## amorphous indium zinc oxide with an atomic In:Zn ratio of 1:2, Zn atom (neighbours O at 1.97, 1.98 and 1.99 Å; H at 1.63 Å; nearest metal Zn at 2.85 Å; 1.63 Å from the defect) at an O vacancy holding one H (charge -1; as H on metal; the missing O was bonded to 5 Zn; nearest metals Zn at 1.8 Å, Zn at 1.9 Å, Zn at 2.1 Å, Zn at 2.2 Å and Zn at 2.3 Å)
HSE06 ΔSCF on r2SCAN geometries results
remark: not checked against measurements; a learned potential made the glass; it may ionize in a larger cell; metals trap two of the electrons, and in HSE06 such forms are almost never as stable as charge +1; without the cell's charged background, about 0.2 eV higher per unit of positive charge
Zn 2p core-level shift (CLS) from the mean Zn binding energy in the pristine film: 0.04 eV

## amorphous HfO₂ film on amorphous InGaZnO₄, Zn atom (bonded to 4 O at 1.92 to 2.07 Å; 3.6 Å from the defect's centre; 1.2 Å into the amorphous HfO2 from the interface) at an O vacancy (charge +2; 2.4 Å into the amorphous InGaZnO4 from the interface) in a stack
PBEsol ΔSCF on HSE06 geometries results
remark: atoms' shifts narrowly missed their lab check; one small model of the interface; includes a wider rearrangement of the stack; atoms move off their sites; the band offset between the layers probably has the wrong sign
Zn 2p BE shift (reference: mean peak position inside the amorphous InGaZnO₄, defect absent): 0.04 eV
Zn 2p binding energy shift due to initial-state effects, relative to the line averaged over the interior of the amorphous InGaZnO₄ before the defect is introduced: 0.04 eV
final-state term in ΔEB(Zn 2p), taking the interior mean of the defect-free amorphous InGaZnO₄ as zero: 0.00 eV

## amorphous Al₂O₃ film on amorphous InGaZnO₄, Zn atom (bonded to 4 O at 1.83 to 2.08 Å; 4.0 Å from the defect's centre; 2.4 Å into the amorphous InGaZnO4 from the interface) at C on O's site with added H (charge +7; 4.6 Å into the amorphous InGaZnO4 from the interface) in a stack
r2SCAN ΔSCF on HSE06 geometries results
remark: atoms' shifts narrowly missed their lab check; one small model of the interface; includes a wider rearrangement of the stack; an unsure alignment; atoms move off their sites
Zn 2p core-level shift relative to the same atom in the defect-free structure: 1.10 eV

## amorphous mixed oxide of indium, gallium and zinc in the atomic proportions 1:2:1, Zn atom (neighbours O at 1.92, 1.93 and 1.94 Å; H at 1.76 Å; nearest metal Zn at 3.12 Å; 1.76 Å from the defect) at an O vacancy holding two H (charge +2; as one H on metal and a hydroxyl; the missing O was bonded to 2 In, 1 Ga and 1 Zn; nearest metals Zn at 2.0 Å, In at 2.2 Å, In at 2.3 Å, Ga at 2.5 Å and In at 3.4 Å)
LAK ΔSCF on r2SCAN geometries results
remark: not checked against measurements; a learned potential made the glass; without the cell's charged background, about 0.2 eV higher per unit of positive charge
Zn 2p core-level shift (CLS) from the mean Zn binding energy in the pristine film: 0.13 eV

## a-InGaZnO₄ at a low density of 5.24 g/cm³, Zn atom (neighbours O at 1.90, 1.97 and 1.98 Å; H at 1.72 Å; nearest metal Ga at 3.01 Å; 1.72 Å from the defect) at an O vacancy holding two H (charge 0; as two H on metals; the missing O was bonded to 1 In, 1 Ga and 1 Zn; nearest metals Ga at 1.7 Å, Zn at 2.0 Å, In at 2.6 Å, Zn at 3.0 Å and In at 3.6 Å)
LAK ΔSCF on r2SCAN geometries results
remark: not checked against measurements; a learned potential made the glass; includes a lasting rearrangement of the glass
Zn 2p core-level shift (CLS) from the mean Zn binding energy in the pristine film: -0.09 eV

## amorphous SiO₂ film on amorphous InGaZnO₄, Zn atom (bonded to 1 N at 1.91 Å and 3 O at 1.92 to 2.08 Å; bonded to the added N; 0.5 Å into the amorphous InGaZnO4 from the interface) at an O vacancy with added N (charge +1; 0.3 Å into the amorphous InGaZnO4 from the interface) in a stack
PBEsol ΔSCF on HSE06 geometries results
remark: atoms' shifts narrowly missed their lab check; one small model of the interface; includes a wider rearrangement of the stack
Zn 2p core-level shift relative to the same atom in the defect-free structure: 0.39 eV
initial-state term of ΔEB(Zn 2p) relative to the same atom in the defect-free model: 0.60 eV
final-state relaxation contribution to the Zn 2p BE shift vs. the same atom with no defect: -0.21 eV

## amorphous gallium zinc oxide with an atomic Ga:Zn ratio of 1:1, Zn atom (neighbours O at 1.90, 1.97 and 2.05 Å; H at 1.65 Å; nearest metal Zn at 2.99 Å; 1.65 Å from the defect) at interstitial H (charge -1; as H on metal; nearest metals Zn at 1.6 Å, Zn at 1.8 Å, Ga at 2.8 Å, Zn at 2.9 Å and Zn at 2.9 Å)
r2SCAN ΔSCF results
remark: not checked against measurements; a learned potential made the glass; usually not the lowest form at this charge; without the cell's charged background, about 0.2 eV higher per unit of positive charge
Zn 2p core-level shift (CLS) from the mean Zn binding energy in the pristine film: -0.45 eV

## amorphous mixed oxide of indium, gallium and zinc in the atomic proportions 5:1:6, Zn atom (neighbours O at 2.00, 2.01, 2.09 and 2.21 Å; H at 1.71 Å; nearest metal Zn at 2.85 Å; 1.71 Å from the defect) at interstitial H (charge -1; as H on metal; nearest metals Zn at 1.7 Å, In at 1.9 Å, Zn at 2.2 Å, Zn at 3.3 Å and Zn at 3.3 Å)
LAK ΔSCF on r2SCAN geometries results
remark: not checked against measurements; a learned potential made the glass; usually not the lowest form at this charge; without the cell's charged background, about 0.2 eV higher per unit of positive charge
Zn 2p core-level shift (CLS) from the mean Zn binding energy in the pristine film: 0.02 eV

## amorphous indium zinc oxide with an atomic In:Zn ratio of 1:5, Zn atom (neighbours O at 1.92, 1.95, 1.97 and 2.13 Å; nearest metal Zn at 2.94 Å; 2.45 Å from the defect) at interstitial H (charge +1; as a hydroxyl; nearest metals Zn at 2.4 Å, Zn at 2.4 Å, Zn at 2.5 Å, Zn at 2.8 Å and Zn at 2.8 Å)
HSE06 ΔSCF on r2SCAN geometries results
remark: not checked against measurements; a learned potential made the glass; without the cell's charged background, about 0.2 eV higher per unit of positive charge
Zn 2p core-level shift (CLS) from the mean Zn binding energy in the pristine film: -0.11 eV

## amorphous mixed oxide of indium, gallium and zinc in the atomic proportions 1:1:2, Zn atom (neighbours O at 1.90, 2.01 and 2.07 Å; H at 1.68 Å; nearest metal Zn at 2.63 Å; 1.68 Å from the defect) at interstitial H (charge -1; as H on metal; nearest metals Zn at 1.7 Å, Zn at 1.8 Å, Zn at 2.8 Å, Zn at 3.0 Å and In at 3.0 Å)
r2SCAN ΔSCF results
remark: not checked against measurements; a learned potential made the glass; usually not the lowest form at this charge; without the cell's charged background, about 0.2 eV higher per unit of positive charge
Zn 2p core-level shift (CLS) from the mean Zn binding energy in the pristine film: -0.49 eV

## amorphous In-Zn oxide (In:Zn = 1:1), metal atom (of those within 4 Å) whose 1s level changes most at an O vacancy (charge +2)
HSE06 ΔSCF on r2SCAN geometries results
remark: not checked against measurements; a learned potential made the glass; without the cell's charged background, about 0.2 eV higher per unit of positive charge; some sites include a lasting rearrangement of the glass
site-averaged Zn 2p CLS (17 Zn sites, site BE minus mean Zn BE in the defect-free film): 0.62 eV
ΔEB(Zn 2p) relative to the Zn average in the defect-free film (minimum of 17 Zn sites): -0.05 eV
Zn 2p core-level binding energy shift relative to the Zn average in the defect-free film (maximum over 17 sites where the atom is Zn): 1.17 eV
average Zn 2p chemical shift for zinc bonded to 3 O (7 sites, relative to the mean zinc binding energy in the defect-free film): 0.87 eV
average Zn 2p chemical shift for zinc bonded to 4 O (10 sites, relative to the mean zinc binding energy in the defect-free film): 0.45 eV

## amorphous HfO₂ film on amorphous In₃GaZn₂O₈, Zn atom (bonded to 5 O at 1.89 to 2.25 Å; 3.0 Å from the defect's centre; 1.1 Å into the amorphous In3GaZn2O8 from the interface) at an O vacancy with added NH (charge +6; 0.7 Å into the amorphous In3GaZn2O8 from the interface) in a stack
HSE06 ΔSCF results
remark: atoms' shifts narrowly missed their lab check; one small model of the interface; includes a wider rearrangement of the stack; atoms move off their sites; the passivant doesn't stay bonded at the defect; a lower structure may be missing
Zn 2p core-level shift relative to the same atom in the defect-free structure: 1.65 eV

## amorphous gallium zinc oxide with an atomic Ga:Zn ratio of 1:2, Zn atom (neighbours O at 1.85, 1.90, 2.03 and 2.31 Å; nearest metal Zn at 2.82 Å; 2.3 Å from the defect) at an O vacancy (charge +2; the missing O was bonded to 1 Ga and 2 Zn; nearest metals Zn at 2.3 Å, Zn at 2.6 Å, Ga at 2.9 Å, Zn at 3.1 Å and Zn at 3.1 Å)
r2SCAN ΔSCF results
remark: not checked against measurements; a learned potential made the glass; without the cell's charged background, about 0.2 eV higher per unit of positive charge
Zn 2p core-level shift (CLS) from the mean Zn binding energy in the pristine film: 0.56 eV

## amorphous gallium zinc oxide with an atomic Ga:Zn ratio of 1:5, Zn atom (with a share of the trapped electrons; neighbours O at 1.91, 1.97 and 2.25 Å; nearest metal Zn at 2.49 Å; 4.9 Å from the defect) at interstitial H (charge -1; as a hydroxyl; nearest metals Zn at 2.5 Å, Zn at 2.5 Å, Zn at 2.8 Å, Zn at 2.9 Å and Ga at 3.0 Å)
r2SCAN ΔSCF results
remark: not checked against measurements; a learned potential made the glass; metals trap two of the electrons, and in HSE06 such forms are almost never as stable as charge +1; includes a lasting rearrangement of the glass; without the cell's charged background, about 0.2 eV higher per unit of positive charge
Zn 2p core-level shift (CLS) from the mean Zn binding energy in the pristine film: 0.24 eV

## amorphous Ga-Zn oxide (Ga:Zn = 5:1), Zn atom (neighbours O at 1.94, 1.99, 2.01, 2.04 and 2.41 Å; nearest metal Ga at 2.77 Å; 3.93 Å from the defect) at interstitial H (charge +1; as a hydroxyl; nearest metals Ga at 2.5 Å, Ga at 2.6 Å, Ga at 2.6 Å, Ga at 2.7 Å and Ga at 3.3 Å)
LAK ΔSCF on r2SCAN geometries results
remark: not checked against measurements; a learned potential made the glass; includes a lasting rearrangement of the glass; without the cell's charged background, about 0.2 eV higher per unit of positive charge
Zn 2p core-level shift (CLS) from the mean Zn binding energy in the pristine film: -0.50 eV

## amorphous indium zinc oxide with an atomic In:Zn ratio of 2:1, Zn atom (with a share of the trapped electrons; neighbours O at 1.94, 1.94 and 2.29 Å; nearest metal In at 2.72 Å; 2.82 Å from the defect) at an O vacancy holding one H (charge -1; as H on metal; the missing O was bonded to 4 In; nearest metals In at 1.7 Å, In at 2.4 Å, In at 2.5 Å, In at 2.5 Å and Zn at 2.8 Å)
LAK ΔSCF on r2SCAN geometries results
remark: not checked against measurements; a learned potential made the glass; it may ionize in a larger cell; metals trap two of the electrons, and in HSE06 such forms are almost never as stable as charge +1; includes a lasting rearrangement of the glass; without the cell's charged background, about 0.2 eV higher per unit of positive charge
Zn 2p core-level shift (CLS) from the mean Zn binding energy in the pristine film: 0.26 eV